First-principles data

W2C in P-31m, No. 162, N_i diffusion, at rest N takes a site of C and pushes that atom out, at the highest saddle for diffusion within the (001) plane, N next to 4 W / r²SCAN / d_min(N-W): 1.93 Å / distance from N to the nearest ideal W lattice site: 1.50 Å / N hop length: 0.78 Å